Simulation summary

We ran TPSS on Os2Al3Ga in C2 and found that its calculated band gap Eg is 0.47 eV.